First-principles data

r²SCAN+rVV10 gives the reaction N-H* + AsH3 → N-AsH2* + H2 on non-crystalline Si₃N₄ with 4.3 surface NH₂ and 4.3 surface NH per square nanometer (A = 1.16 nm² per cell) (remark: one patch of a glass that a learned potential made; the saddle covers only part of the step; the slab has a lower form) a Bader partial charge on the reacting N atom in the transition-state structure of -1.52 e and a Bader partial charge on the reacting As atom in the transition-state structure of 0.94 e.